Computed values

We ran HSE06 on r2SCAN+rVV10 geometries on wurtzite Al0.75Sc0.25N with Be on 18.8% of the cation sites and compensating vacancies on 6.25% of the N sites (stress-free, one quasi-random Al27Sc12Be9N45 cell, uniform polarization reversal through the layered hexagonal structure) (remark: not checked against measurements) and found that its energy barrier for polarization reversal is 95.5 meV per formula unit.
We ran HSE06 on r2SCAN+rVV10 geometries on wurtzite AlN doped with 8.33% In on the cation sites (stress-free, one quasi-random Al44In4N48 cell, lowest unconstrained path found for polarization reversal in 48 formula units) (remark: not checked against measurements) and found that its energy barrier for polarization reversal is 88.9 meV per formula unit.
When Mn-doped polar orthorhombic HfO2 (Pca2₁) with Mn on 6.25% of cation sites and charge-compensating vacancies on 3.12% of O sites (stress-free, one quasi-random Hf30Mn2O62 cell, uniform polarization reversal with oxygen crossing the cation planes, through Pbcm) is calculated with r2SCAN+rVV10 (remark: not checked against measurements), the energy barrier for polarization reversal is 151.7 meV per formula unit, the total energy change on polarization reversal with the dopant configuration frozen is 0.1 meV per formula unit and the ferroelectric polarization Ps along c, half of the total reversal 2P_s is 64.9 μC cm⁻².
We ran r2SCAN+rVV10 on wurtzite Al0.75Sc0.25N doped with 2.08% B on the cation sites (stress-free, one quasi-random Al35Sc12BN48 cell, uniform polarization reversal through the layered hexagonal structure) (remark: not checked against measurements) and found that its energy barrier for polarization reversal is 119.5 meV per formula unit and its total energy change on polarization reversal with the dopant configuration frozen is 0.9 meV per formula unit.
We ran DFT-PBEsol on wurtzite Al0.67Sc0.33N doped with 16.7% La on the cation sites ((0001) film at -3% biaxial strain, one quasi-random Al24Sc16La8N48 cell, uniform polarization reversal through the layered hexagonal structure) (remark: not checked against measurements) and found that its energy barrier for polarization reversal is 347.5 meV per formula unit, its total energy change on polarization reversal with the dopant configuration frozen is 1.2 meV per formula unit and its ferroelectric polarization Ps along c, half of the total reversal 2P_s is 111.8 μC cm⁻².
We ran DFT (LDA) on wurtzite AlN with Mg on 8.33% of the cation sites and Ti on 8.33% of the cation sites ((0001) film at -3% biaxial strain, one quasi-random Al40Mg4Ti4N48 cell, uniform polarization reversal through the layered hexagonal structure) (remark: not checked against measurements) and found that its energy barrier for polarization reversal is 538.6 meV per formula unit, its total energy change on polarization reversal with the dopant configuration frozen is 5.6 meV per formula unit and its ferroelectric polarization Ps along c, half of the total reversal 2P_s is 146.3 μC cm⁻².
When Y-doped polar orthorhombic ZrO2 (Pca2₁) with Y on 6.25% of cation sites and charge-compensating vacancies on 1.56% of O sites ((111) film at +2% biaxial strain, one quasi-random Zr30Y2O63 cell, lowest unconstrained path found for polarization reversal in 32 formula units) is calculated with DFT (r2SCAN) (remark: not checked against measurements), the energy barrier for polarization reversal is 9.6 meV per formula unit.
When polar orthorhombic (Pca2_1) ZrO2, La on 6.25% of cation sites, compensating O vacancies on 1.56% of O sites, uncompensated O vacancies on 1.56% of O sites (stress-free, one quasi-random Zr30La2O62 cell, uniform polarization reversal through the tetragonal structure) is calculated with HSE06 on r2SCAN+rVV10 geometries (remark: not checked against measurements; an electronic state is unsure), the energy barrier for polarization reversal is 45.8 meV per formula unit.